Simulation summary

With DFT (r2SCAN), we obtain for 4H-Au (input structure in space group P63/mmc) a resistivity times mean free path, ρλ (along c) of 9.014 10⁻¹⁶ Ω m². Calculations on tetragonal Ge2NbW2Zr (P4mm) (in the ZrNbV2Ge2 lattice) with DFT (r2SCAN) yield a resistivity times mean free path, ρλ (along c) of 20.71 10⁻¹⁶ Ω m². Calculations on Nb2VAu2 (I4/mmm) with DFT (r2SCAN) yield a resistivity times mean free path, ρλ (along c) of 16.07 10⁻¹⁶ Ω m². Calculations on hexagonal Cu2Sb (P63/mmc) with DFT (PBEsol) yield a resistivity times mean free path, ρλ (along c) of 8.808 10⁻¹⁶ Ω m². Calculations on tetragonal As2CoLaRu (I-4m2) (in the SrRuCoAs2 lattice) with DFT (PBEsol) yield a resistivity times mean free path, ρλ (along c) of 12.79 10⁻¹⁶ Ω m². Calculations on tetragonal GaIrNSr2 (P4/mmm) with DFT (r2SCAN) yield a resistivity times mean free path, ρλ (along c) of 8.727 10⁻¹⁶ Ω m². Calculations on trigonal BaGe2YZn2 (P-3m1) with DFT (r2SCAN) (remark: doubtful) yield a resistivity times mean free path, ρλ (along c) of 43.55 10⁻¹⁶ Ω m². Calculations on Ba2Au2SnAs (P-6m2) with DFT (r2SCAN) yield a resistivity times mean free path, ρλ (along c) of 245.3 10⁻¹⁶ Ω m². Calculations on tetragonal Ga2RuZn (P4/mmm) with DFT (PBEsol) yield a resistivity times mean free path, ρλ (along c) of 9.474 10⁻¹⁶ Ω m². With DFT (r2SCAN), we obtain for tetragonal Mo2TaW3 (P4/mmm) (in the TaNb2W3 lattice) a resistivity times mean free path, ρλ (along c) of 10.24 10⁻¹⁶ Ω m². Calculations on tetragonal HfInSe (P4/nmm) with DFT (PBEsol) yield a resistivity times mean free path, ρλ (along c) of 48.81 10⁻¹⁶ Ω m². Calculations on hexagonal BaIrTe (P-6m2) with N12 yield a resistivity times mean free path, ρλ (along c) of 57.43 10⁻¹⁶ Ω m².